Calculated properties

gaseous CrO2(OH) (name: hydroxodioxochromium) was studied in ωB97X-D3(BJ), where its Hirshfeld partial charge on chromium equals 0.82 e, its net Hirshfeld charge on each monatomic O ligand of the central Cr equals -0.33 e, its OH group charge (Hirshfeld) equals -0.15 e, its integrated spin density on the Cr atom (Hirshfeld partitioning) equals 1.12, its integrated spin density per monoatomic O ligand of the central Cr (Hirshfeld partitioning) equals -0.07 and its Hirshfeld ρs(OH ligand) equals 0.00.

Within ωB97X-D3(BJ), gaseous Cr(acac)⁻ (septet, anion of: (acetylacetonato)chromium) is found to have a Hirshfeld partial charge on chromium of -0.41 e, a Hirshfeld charge on the acac ligand of -0.59 e, an integrated spin density on the Cr atom (Hirshfeld partitioning) of 5.78 and a Hirshfeld spin population on the acetylacetonato ligand of 0.22.